Calculated properties

- UFe2P2 in I4/mmm: GGA-PBEsol a-axis length 3.757 angstrom, length of lattice vector c 9.208 angstrom
- Zr2Cu2Zn in P4/mbm, tetragonal: r2SCAN meta-GGA a-axis length 6.878 angstrom, length of lattice vector c 3.573 angstrom
- ZrTi2N4 in Cmcm, orthorhombic, C atom occupying a N lattice site (next to 2 Ti and 2 Zr), 1 out of 24: r2SCAN meta-GGA a-axis length 2.985 angstrom, length of lattice vector b 9.794 angstrom, length of lattice vector c 9.983 angstrom, doped-site bond distance d_avg, averaged over the 4 nearest neighbours 2.097 angstrom, per-atom volume change ΔV/V0 0.460 %
- NiZnAs in F-43m, cubic, In atom occupying a Zn lattice site, 1 out of 8: r2SCAN meta-GGA a-axis length 5.664 angstrom, doped-site bond distance d_avg, averaged over the 4 nearest neighbours 2.525 angstrom, per-atom volume change ΔV/V0 2.752 %
- lanthanum dititanate, film, in (110) orientation,, approximately 12 Å thick, indexed in the unit cell of the ordered structure: GGA-PBEsol a-axis length 5.142 angstrom, length of lattice vector b 6.047 angstrom, average nearest-neighbor distance ⟨dNN⟩ 1.906 angstrom, thickness between the outermost atoms 10.27 angstrom
- MnIr3 in P-6m2, hexagonal: GGA-PBEsol a-axis length 2.683 angstrom, length of lattice vector c 8.480 angstrom, mass per unit volume 19.83 g cm⁻³, average nearest-neighbor distance ⟨dNN⟩ 2.553 angstrom, closest atom–atom distance 2.509 angstrom
- Sr5Ag2Zn in Fmmm, orthorhombic, Y atom occupying a Sr lattice site (9-fold site), 1 out of 20: r2SCAN meta-GGA a-axis length 11.96 angstrom, length of lattice vector b 11.97 angstrom, length of lattice vector c 15.83 angstrom, doped-site bond distance d_avg, averaged over the 9 nearest neighbours 3.495 angstrom, per-atom volume change ΔV/V0 -1.633 %
- Al4B4N7P in Pm, monoclinic, Si atom occupying a B lattice site (site 3 of 4), 12.5% Si doping: r2SCAN meta-GGA a-axis length 5.717 angstrom, length of lattice vector b 2.782 angstrom, length of lattice vector c 9.651 angstrom, doped-site bond distance d_avg, averaged over the 3 nearest neighbours 1.744 angstrom, per-atom volume change ΔV/V0 3.954 %
- PtNiSi in P4/nmm, tetragonal: r2SCAN meta-GGA a-axis length 3.554 angstrom, length of lattice vector c 6.002 angstrom, mass per unit volume 12.35 g cm⁻³, average nearest-neighbor distance ⟨dNN⟩ 2.321 angstrom, closest atom–atom distance 2.302 angstrom
- CaV2O5 in P21/m, monoclinic, Se atom occupying an O lattice site (next to 3 V), 1 out of 20: HSE06 hybrid DFT a-axis length 5.165 angstrom, length of lattice vector b 3.558 angstrom, length of lattice vector c 11.72 angstrom, doped-site bond distance d_avg, averaged over the 3 nearest neighbours 2.442 angstrom, per-atom volume change ΔV/V0 6.575 %
- HfTeSe4, sheet: r2SCAN meta-GGA a-axis length 3.853 angstrom, length of lattice vector b 6.822 angstrom, thickness between the outermost atoms 3.179 angstrom
- URh2Si2 in Fmmm: GGA-PBEsol a-axis length 5.611 angstrom, length of lattice vector b 5.615 angstrom, length of lattice vector c 9.983 angstrom